Simulation summary

Task: estimate the r²SCAN result for LaMg3Pd2 (No. 191).
Answer: optical dielectric constant (real part, 633 nm) -10 and ε2 at 633 nm 11

Task: estimate the r²SCAN result for VFeRh2 (I4/mmm).
Answer: optical dielectric constant (real part, 633 nm) -0.83 and ε2 at 633 nm 40

Task: estimate the r²SCAN result for Co2NiRh (No. 119).
Answer: optical dielectric constant (real part, 633 nm) -8.4 and ε2 at 633 nm 29

Task: estimate the r2SCAN+rVV10 result for LaGaBi2 (No. 191).
Answer: optical dielectric constant (real part, 633 nm) -2.1 and ε2 at 633 nm 17

Q: What does r²SCAN give for Ba2Cu4SnGe3 (No. 115)?
A: The optical dielectric constant (real part, 633 nm) is -4.9 and the ε2 at 633 nm is 9.3.

Q: What does r²SCAN give for LaYSi (No. 139)?
A: The optical dielectric constant (real part, 633 nm) is 0.66 and the ε2 at 633 nm is 18.

Task: estimate the r²SCAN result for NaCdGe (Imm2).
Answer: optical dielectric constant (real part, 633 nm) 16 and ε2 at 633 nm 14

Q: What does r²SCAN give for LaMgGaGe2 (No. 156)?
A: The optical dielectric constant (real part, 633 nm) is 10 and the ε2 at 633 nm is 19.